{"compound": "PbPO2Br", "space_group": "I4mm", "method": "SCAN", "volume [Å³/atom]": 17}
{"compound": "Ag4PtPdY6", "space_group": "I4/mmm", "method": "HISS", "calculated band gap [eV]": 0.0}